DFT results

We ran r²SCAN+rVV10 on a rearranged, otherwise clean β-Ga2O3(010) slab with HF adsorbed at an areal density of 15.3 nm⁻² (simulation cell with a 1.37 nm² cross-section parallel to the surface) (remark: a rebuilt layer, which a real surface needn't reach; from a provisional projection) and found that its mean ICOHP for F-Ga pairs where the added F binds to 2 Ga is -4.35 eV and its ICOBI bond index of the F–Ga bonds, averaged over added F with Ga coordination number 2 is 0.37.